Formula & Symmetry & System & Functional & Lowest optical phonon frequency at Γ (imaginary shown as negative) [1/cm] \\
\hline
Ge3Si & R3m & -2% biaxial strain in the (10-10) plane & PBE & 62.11 \\